Computed values

MnP-type NiSi by linear response in r2SCAN => electron-phonon coupling constant 0.23
B2 RuGa (Pm-3m) by linear response in r2SCAN => electron-phonon coupling constant 0.50
Ti3ON3 (No. 217) by linear response in r2SCAN => electron-phonon coupling constant 0.56
Rb6KO (No. 15) by linear response in r2SCAN => electron-phonon coupling constant 0.11
PmHg2Te (Cmcm) by linear response in r2SCAN => electron-phonon coupling constant 0.77
ThNbC2 (Pnma) by linear response in PBEsol => electron-phonon coupling constant 0.39
Sc3Se2S2 (No. 12) by linear response in r2SCAN => electron-phonon coupling constant 0.29
Nb4N5 (No. 87) by linear response in PBEsol => electron-phonon coupling constant 0.76
Sc4GaS2 (No. 63) by linear response in r2SCAN => electron-phonon coupling constant 0.46
RhSi2 (No. 225) by linear response in r2SCAN => electron-phonon coupling constant 0.92
MgRh3H (Pm-3m) by linear response in r2SCAN => electron-phonon coupling constant 0.31
YB4 (No. 127) by linear response in r2SCAN => electron-phonon coupling constant 0.23
TiNb2C2 (No. 166), spin-orbit: if heavy by linear response in r2SCAN => electron-phonon coupling constant 0.22
Tb5SbTe5 (C2/m) by linear response in r2SCAN => electron-phonon coupling constant 0.26
LaRhPdGe2 (P4/nmm) by linear response in r2SCAN => electron-phonon coupling constant 0.79
4H-Ag (P63/mmc) by linear response in r2SCAN => electron-phonon coupling constant 0.15; vs lab value: Ag (Fm-3m): electron–phonon coupling constant 0.13 (recommended thermodynamic lambda)
Ti4ON (No. 43), spin-orbit: if heavy by linear response in r2SCAN => electron-phonon coupling constant 0.41
Li2AgGa2 (No. 166) by linear response in r2SCAN => electron-phonon coupling constant 0.45
Pd3Se8 (No. 148) by linear response in r2SCAN => electron-phonon coupling constant 0.60
ScTi2N2 (No. 166), spin-orbit: if heavy by linear response in r2SCAN => electron-phonon coupling constant 0.38
Tc2RuAl2B2 (No. 65), spin-orbit: if heavy by linear response in r2SCAN => electron-phonon coupling constant 0.35
WAs2 (No. 12) by linear response in r2SCAN => electron-phonon coupling constant 0.55
La4N3F (No. 65) by linear response in r2SCAN => electron-phonon coupling constant 0.49
TiNb5C4 (C2/m) by linear response in r2SCAN => electron-phonon coupling constant 0.35
Sc5HfN6 (C2/m) by linear response in r2SCAN => electron-phonon coupling constant 0.22
Li3La2Ni2 (No. 65) by linear response in PBEsol => electron-phonon coupling constant 0.61
La3N2S (P-3m1) by linear response in r2SCAN => electron-phonon coupling constant 0.32
BaLa4Ag5 (P4/mmm) by linear response in r2SCAN => electron-phonon coupling constant 0.65
Zr3Ni4As4 (No. 71), spin-orbit: if heavy by linear response in r2SCAN => electron-phonon coupling constant 0.34
Sc3GeN2 (No. 194) by linear response in PBEsol => electron-phonon coupling constant 0.29
Zr6ZnPb2 (No. 189) by linear response in r2SCAN => electron-phonon coupling constant 0.50
Sc4Se3S (Cmmm) by linear response in r2SCAN => electron-phonon coupling constant 0.56